r²SCAN+rVV10 gives the etch step (*Si)2(*SiCl)SiCl → the surface without it + SiCl2(g) (SiCl2 leaving, with its neighbour's Cl; doped with P; P in place of a subsurface Si, two bonds from the site) on Si(100)-(2×1), with one Cl on each dimer atom (1.18 nm² cell) (remark: this method missed its lab check on barriers; a state is metallic, and so sensitive to the k-mesh; for the first to leave a perfect terrace; for very heavy doping, and the dopant's effect is uncertain by about 0.1 eV; the products lie above the transition state; the saddle covers only part of the step) a reaction barrier of 3.77 eV and an effective barrier (largest energy rise from an earlier to a later state along the pathway, including desorption) of 4.89 eV.
LAK on r²SCAN geometries gives an O atom (bonded to 1 In and 3 Zn; 3.39 Å from the defect) at interstitial H (charge +1; as a hydroxyl; nearest metals In at 2.6 Å, In at 2.7 Å, In at 2.7 Å, Zn at 2.9 Å and Ga at 2.9 Å) in amorphous multicomponent oxide with In, Ga and Zn cations in a mole ratio of 5:1:6 (remark: such values missed their lab check; a learned potential made the glass; includes a lasting rearrangement of the glass; the sign means little, as η is near 1) a C_Q(¹⁷O) of -2.03 MHz.
PBEsol on rescaled r²SCAN geometries gives a freestanding 1.12-nm-thick (110)-oriented thin film of Mo3Si [Pm-3n] (13 atomic planes, top and bottom surfaces terminated by silicon) a density of states at the Fermi level of 0.502 states/(eV atom).
DFT (r2SCAN) gives a Zn atom (bonded to 4 O; 1.55 Å from the defect) at an O vacancy (charge +2; the missing O was bonded to 4 Zn; nearest metals Zn at 1.6 Å, Zn at 1.9 Å, Zn at 2.2 Å, Zn at 2.5 Å and Zn at 3.1 Å) in amorphous Ga-Zn oxide (Ga:Zn = 1:5) (remark: not checked against measurements; a learned potential made the glass; includes a lasting rearrangement of the glass; without the cell's charged background, about 0.2 eV higher per unit of positive charge; with the core hole its sign may differ) an initial-state chemical shift of the Zn 1s binding energy from its mean in the defect-free film of 0.74 eV and an initial-state Zn 1s core-level binding energy shift relative to the same atom in the defect-free structure of 0.37 eV.
DFT (PBEsol) gives Sb_i migration in zircon (ZrSiO4) (path: the lowest for long-range travel along one line, charge +3) (remark: not checked against measurements) a migration energy ΔEm of 1.37 eV, a ΔVm (> 0 if the migration barrier rises under compression) of -2.5 Å^3, a rate of change of the diffusion barrier with equibiaxial tensile strain in the (001) plane of 24 meV/% and a change in migration barrier per unit tensile strain, uniaxial stress along [100] of 12 meV/%.
rev-vdW-DF2 predicts that an ordered monolayer of the carboxylic acid C13H23F3O2 (R-COOH → RCOO* + ½ H2, R = 12,12,12-trifluorododecyl) on adsorbate-free W(110) surface (molecules packed at 3.54 per nm², 1 to a cell) (remark: not checked against measurements; a carboxylate has bent over, and binds through its carbon too) has a ΔE_rxn per molecule (vs uncoated surface + gas, negative if favourable) of -3.29 eV and a monolayer formation energy per unit area from the uncoated surface and the gas (negative if favourable) of -11.6 eV/nm².
rev-vdW-DF2//r²SCAN+rVV10 gives the ligand transfer F* + AlCl(CH3)2 → CH3* + AlFCl(CH3), which hands CH3 to the added Al atom (originally bonded to 5 F) on AlF3/α-AlF3(01-12) with one AlF3 unit added (in-plane supercell area: 1.92 nm2) (remark: r2SCAN+rVV10 missed its lab check on barriers; a higher saddle may lie on the way; a more strongly bound state lies off this path; the barrier may be largely the molecule's release from another site) an overall activation energy with desorption included, taken as the largest climb from any state to a later one of 1.81 eV.
RPBE on rescaled r²SCAN geometries gives brittle cleavage along a (0001) sheet of Te solutes occupying Ru lattice sites in Ru [P63/mmc] (Te areal density 3.95 nm⁻², i.e. 1 per 4 in-plane primitive cells, uncharged cell, interlayer spacing 2.13 Å at the cut) (remark: not checked against measurements) a change in the work of rigid separation from the pure host value, per tellurium atom of -2.34 eV, a rigid-block cohesive strength estimated at the separation of maximum traction in r2SCAN of 26.0 GPa and a relative change in cohesive strength vs. the pure crystal (estimated at the r2SCAN peak-stress separation) of -25.4 %.
hybrid DFT (HSE06) predicts that interstitial Ta in InAl3P4 [P-43m] (an ordered alloy) has a nearest-neighbor Ta-P distance (charge state +4) of 2.36 Å, a nearest-neighbor Ta-Al distance (charge state +2) of 2.65 Å, a nearest-neighbor Ta-Al distance (charge state +1) of 2.59 Å, a nearest-neighbor Ta-Al distance (charge state 0) of 2.60 Å and a nearest-neighbor Ta-Al distance (charge state -1) of 2.57 Å.
r²SCAN+rVV10 gives a surface Hf atom (bonded to 4 O and 2 F, and to F of the adsorbate; 1.5 Å below the adsorbate-free surface's top heavy atom) beside reacted NF3 (split into NO (with O from the slab, with no bond to the surface) and 3 × F (on Hf)) on fluorinated monoclinic HfO2(001), with 7.6 bridging F per nm² (coverage 0.95 per nm²) (remark: one of several forms of this termination; the surface is metastable, as it has a lower form; other products may be lower) a minimum Hf–O bond length of 1.99 Å, a longest Hf–O bond of 2.25 Å, a minimum Hf–F bond length of 2.10 Å, a longest Hf–F bond of 2.15 Å and a d(Hf–F_ads) of 2.12 Å.
PBEsol on HSE06 geometries gives an O vacancy (charge 0; 0.1 Å into the amorphous SiO2 from the Si0.5Ge0.5/SiO2 interface at the channel's upper face; nearest its centre are Si at 1.3 Å, Si at 1.3 Å and O at 2.2 Å) in a stack of HfO2/SiO2 on s-Si0.5Ge0.5(001) (pseudomorphic to Si) (remark: atoms' shifts narrowly missed their lab check; one small model of the interface; the alloy is an ordered stand-in) a change in initial-state Si 2p binding energy caused by the defect at one atom 3.5 Å from its centre of 0.04 eV, a change in initial-state Si 2p binding energy caused by the defect at one atom 3.6 Å from its centre of 0.07 eV, a change in initial-state Si 2p binding energy caused by the defect at one atom 3.8 Å from its centre of -0.07 eV, a change in initial-state Ge 2p binding energy caused by the defect at one atom 3.8 Å from its centre of -0.01 eV, a mean initial-state O 1s core-level shift (CLS) in binding energy due to the defect for 2 atoms at 3.8 Å from its centre of 0.01 eV and a mean initial-state O 1s core-level shift (CLS) in binding energy due to the defect for 2 atoms at 3.9 Å from its centre of -0.05 eV.
a mean-field microkinetic model on r²SCAN+rVV10//rev-vdW-DF2 (worse than guessing on published processes) predicts that the Rh(acac)3/purge/Al(CH3)3/purge sequence for thermal RhAl ALD on the Al/Rh-terminated RhAl(110) substrate (doses: 10 Pa for 2 s then 100 Pa for 10 s, with 5 s purges, acac: acetylacetonate) (remark: this model missed its lab check; the model has no sink for the precursor's carbon, so any that stays limits growth; no growth of RhAl, with solid C favoured; that may be false, as this functional puts deposition too far uphill) has a net Al GPC at 200 °C of 0.00 atoms/nm², a net Rh GPC at 200 °C of 0.00 atoms/nm², a net Al GPC at 300 °C of 0.080 atoms/nm² and a net Rh GPC at 300 °C of 0.00 atoms/nm².
PBEsol (partly with r²SCAN force constants) + T-matrix and Boltzmann transport gives an Au_Ga center in ZnInGaO4 [R3m] (ordered cell, neutral defect density 1e20 cm⁻³) (remark: the same calculation in r2SCAN missed its lab check; the real, disordered material conducts heat much less well) a lattice contribution to the thermal conductivity in the c direction at room temperature of 12.4 W m-1 K-1.
ωB97M-V/SMD//B3LYP-D4 gives the aqueous cleavage of the Si-O bond of SiF3-OAl(OH)3⁻ (a cluster model of a silicate of Al) by water (helped by H3PO4) (3 further explicit waters, etchant at 1 mol/L, associative path) (remark: this method missed its lab check; the change with temperature is unreliable; the vibrations don't confirm a saddle; the metal has fewer neighbors than in many solids, so may react far more easily than its film; the metal may hold too few waters; forms with a further bridge, which can be much lower, were left out) a Gibbs energy of activation at 80 °C taken as the largest increase from the reactants or any preceding minimum of 47.2 kJ/mol, a common logarithm of the transition-state theory (TST) rate per bond per second in 1 molar etchant at 80 °C of 5.9, a Gibbs energy of activation at 160 °C taken as the largest increase from the reactants or any preceding minimum of 68.6 kJ/mol and a common logarithm of the transition-state theory (TST) rate per bond per second in 1 molar etchant at 160 °C of 4.7.
ωB97M-V/SMD//B3LYP-D4 with 12 explicit outer waters plus a DLPNO-CCSD(T) correction found without them gives the loss of H⁺ from [AsO2(H3SiO4)(OH)]⁻ to give [AsO3(H3SiO4)]²⁻ in aqueous solution (ligand, in any protonation state: silicate) (remark: the same calculation in ωB97M-V/SMD missed its lab check; the method's mean absolute error on like measurements is 1.9 log units) an acid dissociation constant (pKa) at 25 °C of 6.6.
rev-vdW-DF2 with HSE06 band edges predicts that a Cr_i center in Ga7AlAs8 [F-43m] (ordered compound, μi set to the pure elements) (remark: a lower state may be missing; not checked against measurements) has a defect formation energy with EF halfway between the VBM and CBM of 2.36 eV and a q minimizing the formation energy E_f(q) at EF = Eg/2 above the VBM of 1 e.
r²SCAN+rVV10 with HSE06 band edges predicts that Sb on Bi's site in rhombohedral Bi2Te3 [R-3m] (remark: this method missed its lab check) has a stable dopant charge state q (the only one) of 0.00 e.
LAK on r²SCAN geometries gives an In atom (bonded to 5 O at 2.05 to 2.23 Å) in amorphous In-Ga-Zn oxide (In:Ga:Zn = 10:1:1) (defect-free, quenched sample 6) (remark: such values missed their lab check, which had only other elements; a learned potential made the glass) a C_Q (e²qQ/h) of ¹¹⁵In of 327 MHz.
hybrid DFT (HSE06) predicts that Mn_Ga-O_N in GaN (charge 0, spin 5/2, about Cs symmetry, nucleus: Mn with 3 N at 2.05 Å and 1 O at 2.16 Å, part of the defect and with the most spin) has a local spin population from Voronoi analysis of 4.587 electrons, a spin-up minus spin-down s occupation in the atom's PAW sphere of 0.031 electrons, a local p-channel spin population (PAW-sphere projection) of 0.066 electrons and a d-orbital spin population in the atom's PAW sphere of 4.329 electrons.
RPBE on rescaled r²SCAN geometries gives a free-standing 2.88 nm thick (101) film of Al3Ti [I4/mmm] (D022 structure, 33 atomic layers, both faces Al-terminated and cut 0.87 Å above the next Al layer, 300 K, current along [010]) (remark: not checked against measurements) a conductance per unit width in the ballistic limit (Fermi energy shifted by -0.2 eV) of 19.8 G₀/nm, a conductance per unit width in the ballistic limit (Fermi energy shifted by -0.1 eV) of 18.2 G₀/nm, a conductance per unit width in the ballistic limit (Fermi energy shifted by +0.1 eV) of 14.7 G₀/nm and a conductance per unit width in the ballistic limit (Fermi energy shifted by +0.2 eV) of 12.5 G₀/nm.
rev-vdW-DF2 predicts that the band of the wag of NH2 bonded to Si (mixed with the bend of NH bonded to two Si; one mode per cell) at the reacting site after the step Ru(dmbd)(CO)3 → Ru(dmbd)(CO)2* + CO (dmbd = 2,3-dimethylbutadiene) on β-Si3N4(0001) with 6.0 NH2 and 6.0 NH per nm² (1.5 nm² cell) (remark: such values missed their lab check in r2SCAN+rVV10; the product may have lower forms; less sure, as it couples to atoms that were held) has a vibrational frequency in the harmonic approximation of 702 cm^-1.
r²SCAN molecular dynamics predicts that one impact of a neutral 25 eV Kr atom on a-SiO2 surface at a free OH coverage of 1.4 per nm² (θ = 0° from the surface normal, impact parameter b = 0.34 Å (O, depth 0.6 Å) and 1.46 Å (Si, depth 1.2 Å), T_slab = 0 K, depth = 0 at the topmost host atom, negative above) (remark: the total energy wasn't well conserved; one trajectory, not a mean; a learned potential made the glass) has a slab kinetic energy at 1.3 fs of 0.00 eV, a slab kinetic energy at 10.3 fs of 0.01 eV, a slab kinetic energy at 19.3 fs of 0.18 eV, a slab kinetic energy at 28.3 fs of 3.42 eV, a slab kinetic energy at 29.8 fs of 4.49 eV and a slab kinetic energy at 43.2 fs of 7.33 eV.
DFT (r2SCAN) gives an added oxygen atom in amorphous Ni60Nb40 (in one cell, at the highest saddle of the easiest endless path, with nearby atoms Ni 1.89, Nb 2.02, Nb 2.03, Ni 2.17, Nb 2.29, Nb 2.57 Å away) (remark: a learned potential made the glass) a QTAIM charge on O of -1.24 e, an approximate partial volume of O of 7.5 Å^3 and a largest displacement of any host atom (here Ni) of 0.48 Å.
PBEsol ΔSCF on r²SCAN+rVV10 geometries gives an N atom (bonded to 2 C and Hf, and to Ti of the surface; N-C 1.46 to 1.47 Å, N-Hf 2.29 Å, N-surface Ti 2.28 Å; one of 2 alike) of intact adsorbed HfCp(NMe2)3 on clean (100)-oriented TiN surface (areal coverage of 0.86 per square nanometer) (remark: not checked against measurements; the hole is probably overscreened in this small cell) a core-level N 1s binding-energy shift (relative to N bonded to 2 C and Hf in gaseous HfCp(NMe2)3, a mean over 3 such atoms, after adding the adsorbate-free surface's work function) of -0.98 eV.